SnNiZr in P6_3mc by DFT-r2SCAN (remark: with most of the surface rearranged) → elongation of the equilibrium crystal habit 1, particle flatness (Wulff model) 1.118, surface area fraction of the dominant form on the equilibrium crystal shape 42 %, average surface energy γ_avg of the Wulff particle 1.83 J/m^2, formation energy at a particle size of 5 nm -0.379 eV/atom, degree of sphericity of the equilibrium crystal habit 0.96
Ni2B in I4/mcm by DFT-r2SCAN → elongation of the equilibrium crystal habit 1, particle flatness (Wulff model) 1, average surface energy γ_avg of the Wulff particle 2.46 J/m^2, formation energy at a particle size of 5 nm -0.125 eV/atom, degree of sphericity of the equilibrium crystal habit 0.96
C40 NbSi2 in P6_222 by DFT-r2SCAN → elongation of the equilibrium crystal habit 1.09, particle flatness (Wulff model) 1, average surface energy γ_avg of the Wulff particle 2.007 J/m^2, formation energy at a particle size of 5 nm -0.306 eV/atom, degree of sphericity of the equilibrium crystal habit 0.95
DyCoO3 in Pnma by DFT-r2SCAN → elongation of the equilibrium crystal habit 1.009, particle flatness (Wulff model) 1.02, surface area fraction of the dominant form on the equilibrium crystal shape 58 %, average surface energy γ_avg of the Wulff particle 1.83 J/m^2, formation energy at a particle size of 5 nm -2.494 eV/atom, degree of sphericity of the equilibrium crystal habit 0.93
Fe7Nb6 μ phase by DFT-r2SCAN → elongation of the equilibrium crystal habit 1, particle flatness (Wulff model) 1.004, surface area fraction of the dominant form on the equilibrium crystal shape 29 %, average surface energy γ_avg of the Wulff particle 2.67 J/m^2, formation energy at a particle size of 5 nm 0.263 eV/atom, degree of sphericity of the equilibrium crystal habit 0.98
V4Ni5 in I4/mmm by DFT-r2SCAN → elongation of the equilibrium crystal habit 1, particle flatness (Wulff model) 1.04, average surface energy γ_avg of the Wulff particle 2.38 J/m^2, formation energy at a particle size of 5 nm 0.100 eV/atom
Zr7As4 in C2/m by DFT-r2SCAN → elongation of the equilibrium crystal habit 1.02, particle flatness (Wulff model) 1.1, surface area fraction of the dominant form on the equilibrium crystal shape 11 %, average surface energy γ_avg of the Wulff particle 1.621 J/m^2, formation energy at a particle size of 5 nm -0.871 eV/atom, degree of sphericity of the equilibrium crystal habit 0.95
NbTi7C8 in Fm-3m by DFT-r2SCAN → elongation of the equilibrium crystal habit 1, particle flatness (Wulff model) 1, average surface energy γ_avg of the Wulff particle 1.727 J/m^2, formation energy at a particle size of 5 nm -0.794 eV/atom